Computed values

## LuPt2Te6 (P-3m1), element: Te
r2SCAN, with a core hole results
mean Te 3d5/2 binding energy with a core hole: 572.43 eV
range of the Te 3d5/2 binding energies over the sites: 1.43 eV